{"formula": "Ti2Zn3Ge", "sg": "P63/mmc", "xc": "r2SCAN", "largest atomic moment [μB]": 0.87, "magnetisation [T]": 0.00, "size of the spin polarisation at Fermi level [%]": 0.00, "lead of parallel spins over the best other order [meV per magnetic atom]": -13.7}
{"formula": "MnTe2", "sg": "Fd-3m", "case": "(211) surface", "xc": "r2SCAN", "surface energy [J/m²]": 0.4}